We ran r²SCAN+rVV10 on one He atom in GeS₂ (amorphous) (at rest in the lowest-energy site of one cell, centered 3.34 Å from the nearest atom of the pristine glass, shortest contact He–Ge 3.36 Å) (remark: a learned potential made the glass) and found that its helium partial charge from Bader analysis is -0.02 e, its max. atomic displ. (host atoms) is 0.04 angstrom and its glass strain energy is 0.00 eV. We ran PBE0-D3(BJ) on the gas-phase reaction Ir(C5Me5)(CO)2 + H2 → IrH(CO)2 + C5Me5H (remark: not checked against measurements) and found that its 298 K reaction enthalpy is 214.8 kJ mol⁻¹ and its reaction entropy ΔSr (298 K, 1 bar) is 79 J/(mol K). We ran r²SCAN on interstitial fluorine next to interstitial hydrogen in m-hafnia (spin state with total moment 1 μB for defect charge +1 and 0 μB for defect charge 0) (remark: the host also self-traps holes; such energies were too low in their lab check) and found that its vertical excitation energy from the VBM to the defect level, initial charge state +1 is 1.84 eV. We ran r²SCAN+rVV10 on an unsupported 7-cation-layer slab model of the (100) surface of cubic fluorite CeO₂ (Fm-3m) (unpassivated) (remark: not checked against measurements) and found that its cation interlayer distance d_1,2, counted from the surface and averaged over the two sides of the slab is 2.747 angstrom, its cation interlayer distance d_2,3, counted from the surface and averaged over the two sides of the slab is 2.722 angstrom and its cation interlayer distance d_3,4, counted from the surface and averaged over the two sides of the slab is 2.716 angstrom. We ran r²SCAN on the Σ13 (431)[-111] symmetric tilt grain boundary in diamond-cubic Ge and found that its r_void,max (void center to nearest nucleus) is 2.80 angstrom. When BC adsorbate on Ru/Si-terminated RuSi(110) in the CsCl structure is calculated with rev-vdW-DF2 (remark: the surface itself rearranges), the shortest adsorbate-to-substrate B–Si bond distance is 2.08 angstrom, the shortest adsorbate-to-substrate B–Ru bond distance is 2.13 angstrom, the shortest adsorbate-to-substrate C–Si bond distance is 1.90 angstrom, the shortest adsorbate-to-substrate C–Ru bond distance is 2.02 angstrom and the d(B–C) in the adsorbate is 1.57 angstrom. When gaseous RhMe2⁺ (triplet, cation of: dimethylrhodium) is calculated with B2GP-PLYP-D3(BJ)//ωB97X-D3(BJ) (remark: the singlet is spin-contaminated, so the true gap may differ much; a ground state's spin is unsure), the triplet-to-singlet electronic energy change is 0.03 eV. When a PKA on the Si sublattice of ordered Si₀.₅Ge₀.₅ (space group F4̄3m) (single 20.6 eV recoil event in a 144-atom cell at 0 K, 4-fold Ge coordination, launched ~3° from [110] and 38° from the vector to a bonded neighbour, initial line of flight passing 0.2 Å from the Si atom 3.9 Å ahead) is calculated with r²SCAN molecular dynamics, the time to peak potential energy is 158.2 fs, the distance of the primary knock-on atom (PKA) from its initial position when the potential energy is highest is 4.57 angstrom, the minimum Ge–Ge distance reached in the cell is 2.28 angstrom, the minimum Ge–Si pair separation r_min attained in the simulation box is 1.76 angstrom and the minimum Si–Si distance reached in the cell is 2.04 angstrom. When a surface Mo atom (bonded to O and 10 Mo, and to C of the adsorbate; 1.0 Å below the adsorbate-free surface's top heavy atom) beside intact adsorbed tricarbonyl(2,3-dimethylbutadiene)ruthenium on p(2×1)-O/Mo(110) (0.5 ML, threefold hollow) (coverage 0.89 × 10¹⁴ cm⁻²) is calculated with r²SCAN+rVV10 (remark: at best metastable, as a reacted form is lower), the d(Mo–O) is 2.10 angstrom, the shortest Mo–Mo bond length is 2.64 angstrom, the largest bonded Mo–Mo distance is 3.31 angstrom and the r(Mo_surf–C_ads) is 2.28 angstrom. When the reaction N-H* + MoO2(acac)2 → N-MoO2(acac)* + Hacac (MoO2(acac)2 = bis(acetylacetonato)dioxomolybdenum) on AlN(0001), with NH2 on three in four of the top Al atoms and NH3 on the rest (1.00 nm² cell) is calculated with optB88-vdW//r²SCAN+rVV10 (remark: not checked against measurements; other bonds change too; the polar slab has an unscreened field), the overall reaction energy, separated reactants to separated products is 0.03 eV. When the reaction C₂H₂* + O* → CHC* + OH* on the W(110) surface is calculated with rev-vdW-DF2, the C–H distance in the transition state, breaking bond is 1.55 angstrom, the length of the forming H-O bond in the transition state is 1.24 angstrom, the rigid-slab imaginary frequency at the first-order saddle point, given as a positive number is 1569 1/cm, the q_Bader(ads) at the TS is -2.19 e and the ΔZPE‡ (forward) is -0.15 eV. When a Ga atom (bonded to 4 O; 2.80 Å from the defect) at interstitial H (charge +1; as a hydroxyl; nearest metals Zn at 2.3 Å, In at 2.5 Å, In at 2.6 Å, Ga at 2.8 Å and Zn at 3.0 Å) in amorphous InGaZnO4 is calculated with r²SCAN (remark: not checked against measurements; a learned potential made the glass; without the cell's charged background, about 0.2 eV higher per unit of positive charge; with the core hole its sign may differ), the initial-state Ga 1s binding energy relative to the average for gallium in the defect-free film is -0.06 eV and the initial-state gallium 1s core-electron binding energy minus that of the same atom without the defect is 0.07 eV. When Si:B (Fd-3m, [B] = 7.7×10²⁰ cm⁻³, 1.56% of Si sites) (neutral dopants in a periodic supercell, undoped r2SCAN lattice parameters, without SOC) is calculated with HSE06 on r²SCAN geometries (remark: not checked against measurements), the zone-folding-corrected Fermi velocity ratio vF(doped)/vF(undoped band) is 1, the Bloch spectral weight of the unfolded band at the Fermi level EF is 99 %, the relative B weight in the band's Fermi-surface states is 2.1 % and the projected weight of the undoped band on the atom to be replaced, at the Fermi surface is 1.6 %. We ran HSE06 on r²SCAN geometries on a Ga atom (neighbours O at 1.85, 1.89 and 1.92 Å; nearest metal Ga at 2.85 Å; 1.82 Å from the defect) with the most spin in its sphere at an O vacancy holding one H (charge 0; as H on metal; the missing O was bonded to 2 Ga and 1 Zn; nearest metals Ga at 1.7 Å, Ga at 1.8 Å, Zn at 2.0 Å, Ga at 3.5 Å and Zn at 3.6 Å) in amorphous In-Ga-Zn oxide (In:Ga:Zn = 1:3:2) (remark: a learned potential made the glass; this form is never the stable one in HSE06) and found that its s contribution to the local spin moment in the PAW sphere is 0.153 electrons, its on-site p spin magnetisation within the PAW radius is 0.135 electrons and its spin-up minus spin-down d occupation in the atom's PAW sphere is 0.003 electrons. When cyclo[CH2CH2CH2CH2CH] adsorbed on Ni/Si-terminated NiSi(010) (axes b < a < c) is calculated with r²SCAN+rVV10//rev-vdW-DF2 (remark: the same calculation in rev-vdW-DF2 missed its lab check), the formation energy referenced to gas-phase CH₄ and H₂ is 3.20 eV. When the gas-phase reaction Y(tBu)3 → Y(tBu)2 + tBu is calculated with a collision-limit estimate on ωB97M-V//PBE0-D3(BJ) (remark: not checked against measurements), the log10 of the upper limit to the high-pressure-limit rate constant (s⁻¹) at 200 °C is -6.9, the log10 of the upper limit to the high-pressure-limit rate constant (s⁻¹) at 300 °C is -2.2 and the log10 of the upper limit to the high-pressure-limit rate constant (s⁻¹) at 400 °C is 1.2. When wurtzite Al0.67Sc0.33N with Ga on 16.7% of the cation sites ((0001) film at -1% biaxial strain, one quasi-random Al24Sc16Ga8N48 cell) is calculated with r²SCAN+rVV10, the volume per cation site is 23.18 Å³, the c/a is 1.578, the mean wurtzite u value is 0.3871 and the average biaxial film stress σf (compressive negative) is -3.1 GPa. When the reaction cyclo[CH2CH2CH2CH2CH2]* → cyclo[CH2CH2CH2CH2CH]* + H* on Ru(10-15) is calculated with harmonic transition-state theory on rev-vdW-DF2 (remark: this method missed its lab check on barriers), the decadic logarithm of the forward rate coefficient in s⁻¹ at 200 °C is 11.8, the decadic logarithm of the forward rate coefficient in s⁻¹ at 300 °C is 11.9, the decadic logarithm of the forward rate coefficient in s⁻¹ at 400 °C is 11.9, the log10 of the reverse rate coefficient in s⁻¹ per surface site at 300 °C, for unit coverages of the reacting species is 5.9 and the log10 of the reactive sticking coefficient at 300 °C is 0.0. We ran r²SCAN+rVV10 on Pca2₁ ZrO₂ with Sr on 6.25% and Mo on 6.25% of the cation sites (cell and ions relaxed to zero stress, single Zr₂₈Sr₂Mo₂O₆₄ SQS cell) and found that its ECN(Sr) is 6.9, its d_mean(Sr), bond length is 2.398 angstrom, its ECN(Zr) is 6.5, its d_mean(Zr), bond length is 2.142 angstrom, its ECN(Mo) is 5.6 and its d_mean(Mo), bond length is 1.938 angstrom. When the gas-phase reaction HfCl3 → HfCl2 + Cl is calculated with a collision-limit estimate on ωB97M-V//PBE0-D3(BJ) (remark: not checked against measurements; spin-contaminated), the log10 of the upper limit to the high-pressure-limit rate constant (s⁻¹) at 200 °C is -37.8, the log10 of the upper limit to the high-pressure-limit rate constant (s⁻¹) at 300 °C is -28.3 and the log10 of the upper limit to the high-pressure-limit rate constant (s⁻¹) at 400 °C is -21.7. We ran scalar-relativistic r²SCAN on an isolated pair of neutral F and Pb atoms (lowest electronic state found, classical scattering by the repulsive part of the potential, by centre-of-mass energy) (remark: not checked against measurements) and found that its momentum transfer cross-section σmt at a collision energy of 100 eV is 3.52 Å², its momentum transfer cross-section σmt at a collision energy of 300 eV is 2.14 Å², its momentum transfer cross-section σmt at a collision energy of 1000 eV is 1.10 Å² and its momentum transfer cross-section σmt at a collision energy of 3000 eV is 0.535 Å². When polar orthorhombic ZrO₂ (space group 29) with a cation-site Si fraction of 3.12% (stress-free, one Zr₃₁SiO₆₄ SQS, monodomain, 1 = long axis, 3 = polarization direction with fluorite as the nonpolar reference) is calculated with r²SCAN+rVV10 (remark: not checked against measurements), the e33 is -1.83 C/m2, the e31 is -1.98 C/m2, the e32 is -2.02 C/m2, the e15 is -0.39 C/m2 and the e24 is 0.97 C/m2. We ran optB88-vdW//rev-vdW-DF2 on the reaction C2* → 2 C* on Al/Sc-terminated Al3Sc(111) (remark: the same calculation in rev-vdW-DF2 missed its lab check; the surface itself rearranges) and found that its forward activation barrier from the adsorbed reactant is 1.29 eV. We ran scalar-relativistic PBE0 on a neutral Ge atom interacting with a neutral Xe atom in vacuum (energies in the center-of-mass system, collision at zero impact parameter, lowest state found) (remark: not checked against measurements) and found that its minimum approach distance at an energy of 1000 eV is 0.664 angstrom and its minimum approach distance at an energy of 3000 eV is 0.4694 angstrom.